{"compound": "Bi₃GaAg₃S₈", "space_group": "R3̄m, #166", "system": "neutral Va_Bi center, 30-atom host supercell, chemical potentials taken from the elemental phases", "method": "HSE06", "remark": "doubtful: it includes the strain energy of another functional's geometry", "formation energy [eV]": 3.62}
{"compound": "GaTa₃N", "space_group": "Cmcm, #63", "method": "HSE06", "enthalpy of formation [eV/atom]": -0.73}
{"compound": "Au₃Lu", "space_group": "Pmmn, #59", "method": "PBEsol", "enthalpy of formation [eV/atom]": -0.71}
{"compound": "MgAg2GeS4", "space_group": "Pmn21", "system": "Pb substituting for Ag, 12.5% Pb", "method": "r²SCAN", "length of lattice vector a [Å]": 7.676, "lattice parameter b [Å]": 7.149, "c-axis lattice parameter [Å]": 6.693, "mean dopant–neighbour distance over the 4 closest atoms [Å]": 2.826, "volume change per atom [%]": 2.604}
{"compound": "AuFeLa₃", "space_group": "C2/m, #12", "system": "(010) facet, t_film = 7.7 Å", "method": "r²SCAN", "calculated bandgap energy [eV]": 0.00}
{"compound": "Pt₂TaS₃Se₃", "space_group": "P3m1, #156", "method": "r²SCAN", "electronic density of states near the Fermi level (within about 0.4 eV) [states/eV per atom]": 0.229}
{"compound": "PtVTi₂", "space_group": "Ama2, #40", "method": "MACE-MPA-0 (machine-learned potential)", "mean atomic volume [Å3/atom]": 15.3}
{"compound": "W₁₃Nb₃", "space_group": "Amm2, #38", "method": "MACE-MPA-0 (machine-learned potential)", "incompressibility [GPa]": 337}
{"compound": "Sc2TeSe", "space_group": "P63/mmc", "system": "(11-20) surface, 3.9 Å film", "method": "HSE06", "work function [eV]": 3.73}
{"compound": "Al₅Ni₄Ti", "space_group": "P4/mmm, #123", "system": "(110) facet, t_film = 8.1 Å", "method": "HSE06", "electronic density of states near the Fermi level (within about 0.2 eV) [states/eV per atom]": 0.375}
{"compound": "HfSiO₄", "space_group": "I4₁/amd, #141", "system": "Ba_Hf center, substituted fraction x = 1/8", "expt.": "undoped HfSiO4 (amorphous): band gap = 6.0 eV", "method": "DD-r²SCANH", "calculated widest band gap in the vicinity of the Fermi level [eV]": 6.127, "calculated E_LUMO − E_HOMO [eV]": 1.433, "net spin magnetic moment per cell [Bohr magnetons]": 2, "highest spin magnetic moment among all atomic sites [Bohr magnetons]": 0.267}
{"compound": "Ca2RhF8", "space_group": "C2/m", "system": "(001) surface, 12.7 Å film", "method": "PBEsol", "remark": "doubtful: two programs disagree under PBEsol", "magnetization M [μB per atom]": 0.09}
{"compound": "AlSc₄YN₆", "space_group": "C2/m, #12", "system": "neutral Va_N center (site 1 of 4), simulation box of 36 atoms", "method": "HSE06", "calculated widest band gap in the vicinity of the Fermi level [eV]": 1.020, "calculated E_LUMO − E_HOMO [eV]": 0.000}
{"compound": "Cu₂Pd₃W", "space_group": "P4/mmm, #123", "method": "r²SCAN", "enthalpy of formation [eV/atom]": -0.06}
{"compound": "TiHf₄N₅", "space_group": "I4/m, #87", "system": "(110) facet, t_film = 10.0 Å", "method": "SevenNet-l3i5 (machine-learned potential)", "surface energy γ [J m-2]": 1.94}
{"compound": "MnCrVTi", "space_group": "P4mm, #99", "system": "(110) facet, t_film = 6.1 Å", "method": "r²SCAN", "remark": "doubtful", "calculated bandgap energy [eV]": 0.00}
{"compound": "Mo₂V", "space_group": "P2₁/m, #11", "method": "PBEsol", "incompressibility [GPa]": 255}
{"compound": "AuCu5Sn3Bi3", "space_group": "P3m1", "system": "Ni substituting for Cu (site 1 of 5), 1 in 15", "method": "AM05", "electronic density of states near the Fermi level (within about 0.4 eV) [states/eV per atom]": 0.402}
{"compound": "SrPdZnGa2", "space_group": "I-4m2", "system": "(100) surface, 6.6 Å film", "method": "HISS", "calculated bandgap energy [eV]": 0.00}
{"compound": "Al₂InPSb₂", "space_group": "P3m1, #156", "system": "(112̄0) facet, t_film = 4.3 Å", "method": "MS-B86bl", "ionization potential (IP) [eV]": 5.32}
{"compound": "Fe₂Mn₂ScLuC₄", "space_group": "C2, #5", "method": "AM05", "electronic density of states near the Fermi level (within about 0.4 eV) [states/eV per atom]": 0.584}
{"compound": "Ru₆NbTa₂Ti₃", "space_group": "P4mm, #99", "system": "Zr_Ta center (site 2 of 2), substituted fraction x = 1/4", "method": "PBEsol", "electronic density of states near the Fermi level (within about 0.4 eV) [states/eV per atom]": 0.944}
{"compound": "GaCu₂Ca₂", "space_group": "C2/c, #15", "system": "(100) facet, t_film = 13.7 Å", "method": "r²SCAN", "average nearest-neighbor distance ⟨dNN⟩ [Å]": 2.651, "geometric slab thickness excluding atomic radii [Å]": 12.10, "shortest nearest-neighbor distance [Å]": 2.398}
{"compound": "InLaO₃", "space_group": "P6₃/mmc, #194", "system": "(101̄0) facet, t_film = 13.2 Å", "method": "HSE06", "ionization potential (IP) [eV]": 6.26}
{"compound": "Nb₂SnBaO₈", "space_group": "P1̄, #2", "system": "neutral Va_O center (site 1 of 3), simulation box of 36 atoms", "method": "HSE06", "calculated widest band gap in the vicinity of the Fermi level [eV]": 3.901, "calculated E_LUMO − E_HOMO [eV]": 3.901}
{"compound": "Sn₄AgPt₃Ba₂", "space_group": "P4̄m2, #115", "method": "TASK", "electronic density of states near the Fermi level (within about 0.4 eV) [states/eV per atom]": 0.419}
{"compound": "ScIrSn", "space_group": "P-62m", "method": "r²SCAN+D3(BJ)", "enthalpy of formation [eV/atom]": -0.91}
{"compound": "TaCoAl2", "space_group": "P4/mmm", "system": "neutral Al-on-Co antisite, 32-atom cell", "method": "PBEsol", "electronic density of states near the Fermi level (within about 0.4 eV) [states/eV per atom]": 0.441, "spin polarization near the Fermi level [%]": 1.47, "net spin magnetic moment per cell [Bohr magnetons]": 0.821, "highest spin magnetic moment among all atomic sites [Bohr magnetons]": 0.208}
{"compound": "Pd3Ag13", "space_group": "Amm2", "system": "Pt substituting for Ag (site 4 of 7), 1 in 26", "method": "PBEsol", "ΔE_sub [eV]": 0.09}
{"compound": "Ba₃NF₃", "space_group": "P2₁/m, #11", "system": "(010) facet, t_film = 6.0 Å", "method": "LDA", "ionization potential (IP) [eV]": 2.49}
{"compound": "NiSe₄S₂F₂", "space_group": "Cm, #8", "method": "PET-MAD-S 1.6 (machine-learned potential)", "remark": "doubtful: it includes the strain energy of another functional's geometry", "energy relative to the composition-weighted average of NiS₆F₂ and NiSe₆F₂ in their P1̄ forms [meV/atom]": 14.43}
{"compound": "L12 NbRu3", "space_group": "Pm-3m", "system": "In substituting for Nb, 1 in 8", "method": "TM", "electronic density of states near the Fermi level (within about 0.4 eV) [states/eV per atom]": 1.160}